Within DFT-PBE, a (11-20)-oriented slab of Br<sub>2</sub>CsK (≈7 Å thick, Cs → Rb substitution at the outermost Cs sites) is found to have an E<sub>vac</sub> − E<sub>CBM</sub> of 1.8 eV.
Within DFT-PBEsol, a (100)-oriented monoclinic potassium hydrosulfide surface (space group P2<sub>1</sub>/m, #11) (t<sub>film</sub> = 8.4 Å) is found to have an E<sub>vac</sub> − E<sub>CBM</sub> of 1.4 eV.